Computed values

ordered W0.5Mo0.5Te2 (R3m, rhombohedral) by PBEsol+DMFT => largest paramagnetic-state d-shell local moment at long times 0.049 μ_B, highest instantaneous on-site magnetic moment of the d electrons 1.785 μ_B
Mn2Fe2PdNi (P2/m, monoclinic) by PBEsol+DMFT => largest paramagnetic-state d-shell local moment at long times 3.507 μ_B, highest instantaneous on-site magnetic moment of the d electrons 3.676 μ_B
CoNi3Fe2 (P2/m, monoclinic) by PBEsol+DMFT => largest paramagnetic-state d-shell local moment at long times 2.182 μ_B, highest instantaneous on-site magnetic moment of the d electrons 2.559 μ_B
CsCoS2 (Immm, orthorhombic), uniaxial [001] strain of -3.6%, laterally clamped by PBEsol+DMFT => largest paramagnetic-state d-shell local moment at long times 0.665 μ_B, highest instantaneous on-site magnetic moment of the d electrons 1.661 μ_B, quasiparticle mass enhancement 1.644